{"formula": "ZrSiO4 (zirconium silicate)", "sg": "I4_1/amd", "case": "interstitial Hf, most stable configuration on the diffusion path", "xc": "HSE06 hybrid DFT", "remark": "not checked against measurements", "P_min (q = +4, EF at VBM), lowest principal value of the elastic dipole tensor Pij (P > 0 for expansion) [eV]": 16.6, "intermediate principal component of the defect elastic dipole in charge state +4, Fermi energy at the valence-band maximum, positive for a defect that expands the host [eV]": 28.4, "largest principal value of the elastic dipole tensor in charge state +4 with the Fermi level at the VBM (positive for lattice expansion) [eV]": 38.5}
{"formula": "amorphous In-Zn oxide (In:Zn = 2:1)", "case": "O atom (neighbours Zn at 1.97 Å (which has 4 O), In at 2.09 Å (3 O), In at 2.31 Å (6 O), In at 2.40 Å (5 O); 3.37 Å from the defect) at an O vacancy with one H 2.7 Å away (charge 0; as H on metal; the missing O was bonded to 3 In; the metals nearest to the vacant site are In at 1.7 Å, Zn at 2.4 Å, In at 2.5 Å, Zn at 2.5 Å and Zn at 3.2 Å)", "xc": "HSE06 on r2SCAN geometries", "remark": "not checked against measurements; a learned potential made the glass; the structure isn't a minimum in HSE06; it may ionize in a larger cell; this form is never the stable one in HSE06", "contact hyperfine parameter for O-17 [MHz]": -24.4, "¹⁷O hyperfine principal value (smallest in magnitude) [MHz]": -11.5, "intermediate-magnitude principal value of the ¹⁷O hyperfine tensor [MHz]": -11.7, "¹⁷O HFC tensor principal value of greatest magnitude [MHz]": -50.0}
{"formula": "the reaction Al(CH3)(Cp)* → Al(CH3)* + (Cp)* on Al-terminated D023-ZrAl3(110)", "xc": "rev-vdW-DF2", "remark": "this method puts whole depositions too far uphill", "reaction energy relative to isolated adsorbed species, without coadsorbate interactions [eV]": -0.25}
{"formula": "wurtzite GaN", "sg": "P63mc", "case": "Fe on Ga's site next to Mg on Ga's site, charge 0, spin 2, about Cs symmetry, nucleus: Ga with 4 N at 1.94 to 1.97 Å, 3.2 Å from the atom with the most spin, mean of 2 alike", "xc": "DD-PBE0 on HSE06 geometries", "⁶⁹Ga quadrupolar coupling constant CQ [MHz]": 7.89, "integrated spin magnetization in the atom's Voronoi volume [electrons]": 0.010}